Computed values

PBEsol gives HgCdCs<sub>2</sub>Br<sub>6</sub> (Fm-3m, no. 225) (remark: doubtful: the cell and its end members may not have kept one structure) a mixing enthalpy with respect to Pm-3m CsCdBr<sub>3</sub> and Pm-3m CsHgBr<sub>3</sub> of 5.030 meV/atom.